First-principles data

ordered In₀.₅Al₀.₅S [#62] / rev-vdW-DF2 / atomic volume 23.9 Å³/atom
RuSn₃Y [#107] / mBEEF / atomic volume 23.9 Å³/atom
C₃SiTiW [#156] / PBEsol / atomic volume 11.9 Å³/atom
AgCd₂GaSe₄ [#121] / r²SCAN+rVV10 / atomic volume 26.4 Å³/atom
CsH₈Pd₂Rb₃ [#81] / mBEEF / atomic volume 22.9 Å³/atom
NbPd₅Si [#65] / PBEsol / atomic volume 15.0 Å³/atom
Cl₂F₂KV [#123] / PBEsol / atomic volume 19.7 Å³/atom
Nb₄VW₃ [#65] / r²SCAN / atomic volume 16.5 Å³/atom
MoPt₅ [#189] / r²SCAN / atomic volume 15.3 Å³/atom
Co₄Hf₃Si₄V [#6] / SevenNet-0 (machine-learned potential) / atomic volume 13.9 Å³/atom
MnPd2In [Fm-3m] / PBEsol / atomic volume 15.7 Å³/atom
Ba₂CuSi₃ [#69] / PBEsol / atomic volume 24.3 Å³/atom